Simulation summary

bare Ta(110) slab, surface Ta atom (bonded to 10 Ta, and to 2 O of the adsorbate; level with the adsorbate-free surface's top heavy atom) beside intact adsorbed hexafluoroacetylacetone (enol), θ = 0.81 nm⁻²
functional: RPBE ΔSCF on r2SCAN+rVV10 geometries
remark: its lab check passed, but had no case like this
core-level Ta 4f7/2 binding energy (from the Fermi level, calibrated to one measured line): 22.29 eV
core-level Ta 4f7/2 binding-energy shift (relative to the substrate's own line): 0.73 eV

structurally distorted (100)-oriented cubic TaN with a bare surface, surface Ta atom (bonded to 5 N, and to N of the adsorbate; 0.6 Å below the adsorbate-free surface's top heavy atom) beside intact adsorbed HNMe2, θ = 0.65 nm⁻²
functional: PBEsol ΔSCF on r2SCAN+rVV10 geometries
remark: its lab check passed, but had no case like this; the thin slab distorts; the surface is metastable, as it has a lower form; the slab is probably too thin, so it may be 0.4 eV off; its calibration, in a metal, may not carry over
core-level Ta 4f7/2 binding energy (from the Fermi level, calibrated to one measured line): 23.74 eV